DFT results

| Compound | Symmetry | Case | Method | Remark | Isotropic hyperfine coupling constant of ¹⁷⁷Hf [MHz] | ¹⁷⁷Hf anisotropic hyperfine parameter b (A∥ = a + 2b) [MHz] |
|---|---|---|---|---|---|---|
| monoclinic hafnium(IV) oxide | No. 14 | Al-vacancy pair (Al_Hf–V_O), charge +2, spin 1/2, on the O site with 3 Hf at a mean 2.08 Å, about C1 symmetry, nucleus: Hf with 7 O at 2.03 to 2.26 Å, 4.32 Å from the atom with the most spin | DD-PBE0 on HSE06 geometries | the isotropic part lacks core polarization | 5.66 | 1.45 |